First-principles data

When Fe-site Rh (Rh_Fe) in CoFe intermetallic (space group Pm3̄m) (1 in 16) is calculated with PBEsol+DMFT, the largest lasting magnetic moment of any d shell in the paramagnetic regime is 2.354 μ_B and the largest equal-time local magnetic moment of any d shell is 2.640 μ_B.
When Se-site Sb (Sb_Se) (site 2 of 5) in Cd4 Se5 Te1 Zn2 (space group P3m1) (1 in 15) is calculated with CAM-B3LYP, the calculated energy gap between occupied and unoccupied states is 0.000 eV.
We ran r²SCAN+rVV10 on thallium indium sulfide (Tl₅InS₄) (space group C2/m) and found that its mean interlayer distance is 8.420 angstrom.
When a neutral missing Mg atom (v_Mg) (next to 4 Mg and 4 Zr) in Mg₂ZrRh intermetallic (space group F4̄3m) (32-atom cell, from the pure elements) is calculated with HSE06 hybrid DFT (remark: doubtful: it includes the strain energy of another functional's geometry), the formation energy E_f is -1.62 eV.
We ran HSE06 hybrid DFT on Sb-site Te (Te_Sb) (site 4 of 4) in indium aluminum antimonide (In₃AlSb₄) (space group R3m) (1 in 16) and found that its calculated widest gap in the density of states around EF is 0.502 eV and its calculated energy gap between occupied and unoccupied states is 0.000 eV.
We ran HSE06 hybrid DFT on Fe2AgAl3 (space group P4/mmm) and found that its mean density of states in a window of roughly ±0.2 eV centred on EF is 0.300 states/eV per atom, its spin polarization ratio near the Fermi energy is -47.91 % and its largest atomic spin magnetic moment is 0.600 μ_B.
When iridium silicide (Ir₂Si) (space group Pnma) is calculated with HSEsol, the mean density of states in a window of roughly ±0.4 eV centred on EF is 0.313 states/eV per atom.
We ran WC on K2 O6 Si2 Zn1 (space group C222₁) and found that its calculated widest gap in the density of states around EF is 4.198 eV and its calculated energy gap between occupied and unoccupied states is 4.198 eV.